Computed values

Q: What does r²SCAN give for a (10$\bar{1}$0)-oriented surface of intermetallic NbW$_4$ (space group R$\bar{3}$m)?
A: The vacuum work function is 4.12 eV.

Q: What does r²SCAN give for a (001)-oriented surface of zirconium nickel germanide Zr$_3$Ni$_2$Ge$_3$ (space group Cmcm) (no spin)?
A: The vacuum work function is 4.63 eV.